Simulation summary

In2Sn5 (space group R-3m) / HSE06 (remark: doubtful: it includes the strain energy of another functional's geometry) / formation energy: 0.16 eV/atom
TaFePt₂ (space group I4/mmm), parallel spins / WC / density of states within about 0.4 eV of the Fermi level: 0.595 states/eV per atom / spin polarisation near the Fermi level: -48.90 % / largest spin moment on one atom: 2.447 μB
TaCr₂Mo₈ (space group C2/m) / PBEsol / density of states within about 0.4 eV of the Fermi level: 0.666 states/eV per atom / shear modulus (Hill average): 116.2 GPa / Young's modulus (Hill average): 304.7 GPa / Poisson's ratio (Hill average): 0.311 / longitudinal speed of sound in a polycrystal: 6.289 km/s / transverse speed of sound in a polycrystal: 3.293 km/s
IrAgCu2Al4 (space group P3m1), -1.6% uniaxial strain along [0001] / optB88-vdW / density of states within about 0.2 eV of the Fermi level: 0.232 states/eV per atom